crystal	system	theory	remark	result
InGaZnO₄ quenched into the amorphous state at 270 K ps⁻¹	In atom (bonded to 5 O; 2.90 Å from the defect) at interstitial H (charge +1; as a hydroxyl; nearest metals Zn at 2.3 Å, In at 2.5 Å, Zn at 2.8 Å, In at 2.9 Å and Zn at 3.1 Å)	HSE06 on r2SCAN geometries	such values missed their lab check, which had only other elements; a learned potential made the glass	¹¹⁵In quadrupolar coupling constant C_Q -236 MHz
amorphous In-Ga mixed oxide with a molar In-to-Ga ratio of 2:1	In atom (bonded to 6 O at 2.07 to 2.62 Å), defect-free, quenched sample 1	HSE06 on r2SCAN geometries	such values missed their lab check, which had only other elements; a learned potential made the glass	¹¹⁵In quadrupolar coupling constant C_Q 278 MHz
amorphous In-Ga-Zn oxide (In:Ga:Zn = 3:1:1)	In atom (bonded to 6 O; 3.00 Å from the defect) at interstitial H (charge -1; as a hydroxyl; nearest metals Ga at 2.5 Å, In at 2.7 Å, In at 3.0 Å, In at 3.0 Å and In at 3.3 Å)	LAK on r2SCAN geometries	such values missed their lab check, which had only other elements; a learned potential made the glass; it may ionize in a larger cell; metals trap two of the electrons, and in HSE06 such forms are almost never as stable as charge +1; includes a lasting rearrangement of the glass; the sign means little, as η is near 1	¹¹⁵In quadrupolar coupling constant C_Q 185 MHz
amorphous phase of In-Ga-Zn-O with 5:1:3 cation stoichiometry	In atom (with a share of the trapped electrons; neighbours O at 2.07, 2.18, 2.29 and 2.46 Å; nearest metal In at 2.87 Å; 3.53 Å from the defect) at interstitial H (charge -1; as a hydroxyl; nearest metals Zn at 2.6 Å, In at 2.8 Å, In at 2.9 Å, In at 3.1 Å and In at 3.1 Å)	LAK on r2SCAN geometries	such values missed their lab check, which had only other elements; a learned potential made the glass; metals trap two of the electrons, and in HSE06 such forms are almost never as stable as charge +1; includes a lasting rearrangement of the glass	¹¹⁵In quadrupolar coupling constant C_Q 277 MHz; asymmetry parameter of the nuclear quadrupole interaction 0.60
amorphous In-Ga mixed oxide with a molar In-to-Ga ratio of 3:1	In atom (bonded to 6 O; to 7 O without the defect; 3.95 Å from the defect) at interstitial H (charge +1; as a hydroxyl; nearest metals In at 2.5 Å, In at 2.7 Å, In at 2.7 Å, Ga at 2.8 Å and Ga at 2.9 Å)	r²SCAN	such values missed their lab check, which had only other elements; a learned potential made the glass; includes a lasting rearrangement of the glass	¹¹⁵In quadrupolar coupling constant C_Q -158 MHz; asymmetry parameter of the nuclear quadrupole interaction 0.56
amorphous In-Ga-Zn oxide (In:Ga:Zn = 4:2:3)	In atom (bonded to 5 O; 3.60 Å from the defect) at an O vacancy holding one H (charge -1; as H on metal; the missing O was bonded to 1 In, 1 Ga and 1 Zn; nearest metals Ga at 1.4 Å, In at 1.8 Å, Zn at 2.2 Å, In at 3.2 Å and Zn at 3.3 Å)	r²SCAN	such values missed their lab check, which had only other elements; a learned potential made the glass; it may ionize in a larger cell; metals trap two of the electrons, and in HSE06 such forms are almost never as stable as charge +1	¹¹⁵In quadrupolar coupling constant C_Q 202 MHz; asymmetry parameter of the nuclear quadrupole interaction 0.57
amorphous phase of In-Ga-Zn-O with 1:3:2 cation stoichiometry	In atom (with a share of the trapped electrons; neighbours O at 2.19, 2.23, 2.35, 2.45 and 2.55 Å; nearest metal Zn at 2.72 Å; 2.04 Å from the defect) at an O vacancy (charge 0; the missing O was bonded to 1 In, 1 Ga and 1 Zn; nearest metals Zn at 1.7 Å, In at 2.0 Å, Ga at 2.6 Å, Zn at 3.2 Å and Ga at 3.6 Å)	r²SCAN	such values missed their lab check, which had only other elements; a learned potential made the glass	¹¹⁵In quadrupolar coupling constant C_Q 356 MHz; asymmetry parameter of the nuclear quadrupole interaction 0.27
amorphous form of In₂O₃	In atom (bonded to 5 O; 3.54 Å from the defect) at an O vacancy (charge +2; the missing O was bonded to 4 In; nearest metals In at 2.0 Å, In at 2.4 Å, In at 2.5 Å, In at 2.7 Å and In at 3.2 Å)	r²SCAN	such values missed their lab check, which had only other elements; a learned potential made the glass; includes a lasting rearrangement of the glass	¹¹⁵In quadrupolar coupling constant C_Q -170 MHz; asymmetry parameter of the nuclear quadrupole interaction 0.53
amorphous In-Zn mixed oxide with a molar In-to-Zn ratio of 1:1	In atom (with a share of the trapped electrons; neighbours O at 2.09, 2.12 and 2.34 Å; nearest metal Zn at 2.95 Å; 3.65 Å from the defect) at interstitial H (charge -1; as a hydroxyl; nearest metals Zn at 2.7 Å, In at 2.7 Å, In at 2.8 Å, Zn at 2.8 Å and In at 3.0 Å)	LAK on r2SCAN geometries	such values missed their lab check, which had only other elements; a learned potential made the glass; it may ionize in a larger cell; metals trap two of the electrons, and in HSE06 such forms are almost never as stable as charge +1; includes a lasting rearrangement of the glass; the sign means little, as η is near 1	¹¹⁵In quadrupolar coupling constant C_Q -352 MHz; asymmetry parameter of the nuclear quadrupole interaction 0.92
amorphous phase of In-Ga-Zn-O with 3:1:2 cation stoichiometry	In atom (bonded to 5 O; 3.75 Å from the defect) at interstitial H (charge -1; as a hydroxyl; nearest metals Zn at 2.4 Å, Zn at 2.4 Å, Zn at 2.6 Å, In at 2.6 Å and In at 2.7 Å)	r²SCAN	such values missed their lab check, which had only other elements; a learned potential made the glass; it may ionize in a larger cell; metals trap two of the electrons, and in HSE06 such forms are almost never as stable as charge +1	¹¹⁵In quadrupolar coupling constant C_Q -314 MHz; asymmetry parameter of the nuclear quadrupole interaction 0.52
amorphous phase of In-Ga-Zn-O with 10:1:1 cation stoichiometry	In atom (with a share of the trapped electrons; neighbours O at 2.05, 2.10, 2.16 and 2.28 Å; nearest metal In at 2.77 Å; 5.5 Å from the defect) at interstitial H (charge -1; as a hydroxyl; nearest metals In at 2.5 Å, In at 2.6 Å, In at 2.8 Å, In at 2.8 Å and Zn at 3.4 Å)	r²SCAN	such values missed their lab check, which had only other elements; a learned potential made the glass; it may ionize in a larger cell; metals trap two of the electrons, and in HSE06 such forms are almost never as stable as charge +1	¹¹⁵In quadrupolar coupling constant C_Q -131 MHz; asymmetry parameter of the nuclear quadrupole interaction 0.33
amorphous phase of In-Ga-Zn-O with 1:1:2 cation stoichiometry	In atom (bonded to 6 O; 3.42 Å from the defect) at an O vacancy holding two H (charge 0; as two H on metals; the missing O was bonded to 3 In and 1 Zn; nearest metals In at 2.1 Å, Zn at 2.3 Å, In at 2.5 Å, In at 2.6 Å and Zn at 3.4 Å)	r²SCAN	such values missed their lab check, which had only other elements; a learned potential made the glass; includes a lasting rearrangement of the glass	¹¹⁵In quadrupolar coupling constant C_Q 172 MHz; asymmetry parameter of the nuclear quadrupole interaction 0.83